Calculated properties

With PBE, we obtain for cotunnite-type SrH₂ ((001) biaxial strain, ε = -1.2%) a total (electronic + ionic) dielectric constant of 10.4.